Calculations on YPdIn intermetallic (P6̄2m, hexagonal) with r2SCAN yield a lowest plasmon of 11.87 eV and a width of hyperbolic range of 0.00 eV.